{"compound": "BaAgBiSe3", "space_group": "P21/m", "method": "r²SCAN with spin–orbit coupling", "electronic band gap at the r2SCAN+SOC level [eV]": 0.64}
{"compound": "C16H20INO2", "space_group": "P-1", "method": "r²SCAN with spin–orbit coupling", "electronic band gap at the r2SCAN+SOC level [eV]": 1.85}
{"compound": "TlBa2BiO6", "space_group": "C2/m", "method": "r²SCAN with spin–orbit coupling", "electronic band gap at the r2SCAN+SOC level [eV]": 0.26}
{"compound": "K3TiOF5", "space_group": "Cm", "method": "r²SCAN with spin–orbit coupling", "electronic band gap at the r2SCAN+SOC level [eV]": 4.72}
{"compound": "C5H18B9N", "space_group": "P-1", "method": "r²SCAN with spin–orbit coupling", "electronic band gap at the r2SCAN+SOC level [eV]": 2.96}
{"compound": "BaGa2B2O7", "space_group": "Cmcm", "method": "r²SCAN with spin–orbit coupling", "electronic band gap at the r2SCAN+SOC level [eV]": 4.86}
{"compound": "C14H13N3O", "space_group": "P21", "method": "r²SCAN with spin–orbit coupling", "electronic band gap at the r2SCAN+SOC level [eV]": 2.85}
{"compound": "C8H7BrO", "space_group": "Cc", "method": "r²SCAN with spin–orbit coupling", "electronic band gap at the r2SCAN+SOC level [eV]": 3.38}
{"compound": "Sr2Zn2O2TeSe", "space_group": "P3m1", "method": "r²SCAN with spin–orbit coupling", "electronic band gap at the r2SCAN+SOC level [eV]": 1.23}
{"compound": "YB3O6", "space_group": "Ibam", "method": "r²SCAN with spin–orbit coupling", "electronic band gap at the r2SCAN+SOC level [eV]": 5.64}
{"compound": "benzonitrile", "space_group": "Pc", "method": "r²SCAN with spin–orbit coupling", "electronic band gap at the r2SCAN+SOC level [eV]": 3.67}
{"compound": "NaHF2", "space_group": "I4/mcm", "method": "r²SCAN with spin–orbit coupling", "electronic band gap at the r2SCAN+SOC level [eV]": 8.07}